First-principles data

## hydroxylated MgO(111), with 13.1 bridging OH per nm², Cl atom (in Cl3Ti; bonded to Ti; accepting an H bond from O; Cl-Ti 2.46 Å) of the adsorbed product of the step O-H* + TiCl4 → O-TiCl3* + HCl, coverage 1.09 per nm²
PBEsol ΔSCF on r²SCAN+rVV10 geometries results
remark: not checked against measurements; the product may have lower forms
core-level Cl 2p3/2 binding-energy shift (relative to Cl bonded to Ti in gaseous TiCl4): -5.39 eV

## In2O3 in the amorphous phase, O atom (bonded to 4 In; 3.11 Å from the defect) at an O vacancy holding one H (charge +1; as H on metal; the missing O was bonded to 4 In; nearest metals In at 2.3 Å, In at 2.4 Å, In at 2.5 Å, In at 2.6 Å and In at 3.5 Å)
HSE06 on r²SCAN geometries results
remark: such values missed their lab check; a learned potential made the glass
quadrupole coupling C_Q of ¹⁷O: 1.55 MHz

## CdI2-type HfS2, point defect Br(S)
HSE06 results
remark: a less sure level; may be too deep; this method missed its lab check
transition level above valence band (+1/0): 1.72 eV
transition level below conduction band (+1/0): 0.14 eV

## GaSb (space group F-43m), primary knock-on gallium atom, E_PKA = 13.1 eV, single run, coordination 4 Sb, 144-atom box, 0 K, recoil angle ≈3° to [100] and 53° to a PKA-to-neighbor bond vector, impact parameter b = 2.0 Å for Sb 4.7 Å ahead
r²SCAN molecular dynamics results
potential energy over the perfect crystal's (at 6.76 fs): 0.62 eV
potential energy over the perfect crystal's (at 8.67 fs): 0.98 eV
potential energy over the perfect crystal's (at 12.59 fs): 1.84 eV
potential energy over the perfect crystal's (at 18.79 fs): 3.16 eV
potential energy over the perfect crystal's (at 25.42 fs): 4.00 eV
potential energy over the perfect crystal's (at 39.62 fs): 4.02 eV

## α-cristobalite SiO2(101) with 2.4 OSiMe3 and 2.4 OH per nm², C atom (in a molecule with no bond to the surface; bonded to 3 H and C; C-C 1.53 Å) of intact adsorbed 2,2,6,6-tetramethyl-3,5-heptanedione (enol), coverage 0.61 per nm²
PBEsol ΔSCF on r²SCAN+rVV10 geometries results
remark: its lab check passed, but had no case like this; one of several forms of this termination
core-level C 1s binding energy (from the vacuum level of the adsorbate-free surface, calibrated to one measured line): 289.46 eV

## CH3CH2I adsorbed on Ru(0001) precovered with 2.9 PF3 per nm², 1.02 nm² cell
optB88-vdW//rev-vdW-DF2 results
remark: the same calculation in rev-vdW-DF2 missed its lab check on clean surfaces
adsorption energy (negative if bound): -1.59 eV
change in adsorption energy from the clean surface (positive if weaker): -0.19 eV

## CaF2 (space group Fm-3m), nearest-neighbor La(Ca)–V(F) pair, ground-state structure at each charge state q
HSE06 results
remark: the supercell may bias an open shell's anisotropy; not checked against measurements
lowest principal value of the elastic dipole (positive if it expands the crystal) (charge -1, Fermi level at the valence band top): 9.8 eV
middle principal value of the elastic dipole (positive if it expands the crystal) (charge -1, Fermi level at the valence band top): 10.0 eV
highest principal value of the elastic dipole (positive if it expands the crystal) (charge -1, Fermi level at the valence band top): 10.5 eV

## the aqueous conversion of [VO(C6H5O7)(OH)(H2O)]⁻ (distorted octahedral, singlet, ligand bound by 1 alcohol O and 2 carboxyl O, protonated at carboxyl O) to [VO(C6H6O7)(OH)2]⁻ (trigonal bipyramidal, singlet, ligand bound by 1 alcohol O and 1 carboxyl O, protonated at carboxyl O ×2), balanced by liquid water; ligand, in any protonation state: citrate
r²SCAN-D4/SMD//B3LYP-D4 with no outer waters results
remark: not checked against measurements
standard Gibbs energy change at 25 °C: 8.1 kJ/mol